| compound | symmetry | theory | magnetization M [μB/atom] |
|---|---|---|---|
| RbMnO2 | C2/m | r²SCAN+U+rVV10 | 0.00 |